Calculated properties

RhMn₃Ti₄ (P4/mmm) was studied in MACE-MPA-0 (machine-learned potential), where its ΔEf equals -0.46 eV atom⁻¹.
Hg₃Pd₄Ta₂ (C2/m) was studied in HSE06 (remark: doubtful: it includes the strain energy of another functional's geometry), where its ΔEf equals -0.14 eV atom⁻¹.
AlAu₂Cu₅ (I4/mmm) was studied in vdW-DF3-opt2, where its ΔEf equals -0.10 eV atom⁻¹.
Within rVV10, C10H10Br6IN2P (C2/m) is found to have a ΔEf of -0.20 eV atom⁻¹.
ordered Hf₁.₅Ti₀.₅CTe (P3̄m1) was studied in SCAN+rVV10 (remark: doubtful: it includes the strain energy of another functional's geometry), where its ΔEf equals -0.91 eV atom⁻¹.
Within r2SCAN, SnNb₃O₆ (P6₃22) is found to have a ΔEf of -2.37 eV atom⁻¹.
Within vdW-DF, Cd2HgS2Se (Imm2) is found to have a ΔEf of -0.62 eV atom⁻¹.
Within SevenNet-l3i5 (machine-learned potential), In₈CoLa₂ (P4/mmm) is found to have a ΔEf of -0.38 eV atom⁻¹.
Within LDA, ordered In₀.₅Ga₀.₅P₀.₇₅As₀.₂₅ (R3m) (remark: doubtful: it includes the strain energy of another functional's geometry) is found to have a ΔEf of -0.27 eV atom⁻¹.
Within r2SCAN+D3(BJ), In3GaAs3Bi (Cm) is found to have a ΔEf of -0.24 eV atom⁻¹.
Within SevenNet-l3i5 (machine-learned potential), Zn₂AgSc (Fm3̄m) is found to have a ΔEf of -0.30 eV atom⁻¹.
Pd₁₁Hf₉ (I4/m) was studied in PBEsol, where its ΔEf equals -0.68 eV atom⁻¹.
Within MS-PBEl, V₂CS (P6₃/mmc) is found to have a ΔEf of -0.70 eV atom⁻¹.
Within RPA@PBEsol, MoMnCoZn (F-43m) (remark: doubtful: it includes the strain energy of another functional's geometry) is found to have a ΔEf of 0.08 eV atom⁻¹.
C₁₂H₈AgN₅S₃ (C2) was studied in rVV10 (remark: doubtful: it relaxed to a cell whose proportions differ from the given one's by over 8%), where its ΔEf equals 0.09 eV atom⁻¹.
NiIr₂ (P3̄m1) was studied in RPA@PBEsol (remark: doubtful: it includes the strain energy of another functional's geometry), where its ΔEf equals 0.03 eV atom⁻¹.
Within SOGGA, Ag₅PO₄F₂ (Amm2) is found to have a ΔEf of -0.96 eV atom⁻¹.
AlBa₂O₃Br (P4/nmm) was studied in MACE-MPA-0 (machine-learned potential), where its ΔEf equals -2.75 eV atom⁻¹.
Within WC, MgZn5S6 (P3m1) (remark: doubtful: it includes the strain energy of another functional's geometry) is found to have a ΔEf of -0.91 eV atom⁻¹.
Mg3S2Se (Cc) was studied in LDA, where its ΔEf equals -1.44 eV atom⁻¹.
Within PBEsol, CrW₂TiN₄ (P3m1) (P3m1 order with 4% unlike pairs) is found to have a ΔEf of -0.77 eV atom⁻¹.
CuSiF₆ (P3̄1c) was studied in PBEsol, where its ΔEf equals -2.48 eV atom⁻¹.
VFe4AlSi2 (R3m) (R3m order with 25% unlike pairs) was studied in r2SCAN, where its ΔEf equals -0.28 eV atom⁻¹.
Pd₂ZrO₆ (P3̄1m) was studied in LDA, where its ΔEf equals -1.74 eV atom⁻¹.